Calculations on As_Si in A15 V3Si (substituted fraction x = 1/8) with DFT-PBEsol yield an electronic DOS in a window of about ±0.4 eV centered on the Fermi energy of 1.214 states/eV per atom. Calculations on P substituting for S in Pd3S (space group Cmcm) (6.25% P) with HSEsol yield an electronic DOS in a window of about ±0.4 eV centered on the Fermi energy of 0.307 states/eV per atom. Calculations on P_O in RuO3 (space group P6322) (substituted fraction x = 1/18) with DFT-HSE06 yield an electronic DOS in a window of about ±0.4 eV centered on the Fermi energy of 0.287 states/eV per atom. With DFT-PBEsol, we obtain for Zr6TiV3Ag2 (space group I4mm) (remark: doubtful) an electronic DOS in a window of about ±0.4 eV centered on the Fermi energy of 1.250 states/eV per atom, a spin polarization near EF of -2.29 % and a maximum local spin moment of 1.359 Bohr magnetons. With DFT-r2SCAN, we obtain for Zr2Au2In (space group P42/mnm) an electronic DOS in a window of about ±0.4 eV centered on the Fermi energy of 0.561 states/eV per atom, a Voigt–Reuss–Hill shear modulus of 59.97 GPa, a VRH-averaged elastic modulus E of 156.9 GPa, a single-crystal elastic constant C11 of 197.6 GPa, a single-crystal elastic constant C12 of 100.8 GPa and a single-crystal elastic constant C13 of 102.1 GPa. Calculations on Hg_Al (next to 8 Al and 4 Nb) in Ti2TaNbAl12 (space group P4/mmm) (8.33% Hg substitution) with DFT (LDA) yield an electronic DOS in a window of about ±0.4 eV centered on the Fermi energy of 0.427 states/eV per atom. Calculations on neutral v_Mg in Mg3Y3Rh2Zn (space group P31m) (27 atoms per supercell) with DFT-PBEsol yield an electronic DOS in a window of about ±0.4 eV centered on the Fermi energy of 0.672 states/eV per atom. Calculations on a neutral Si vacancy in PtGaSi (space group F-43m) (48-atom cell) with DFT-PBEsol (remark: doubtful) yield an electronic DOS in a window of about ±0.4 eV centered on the Fermi energy of 0.391 states/eV per atom.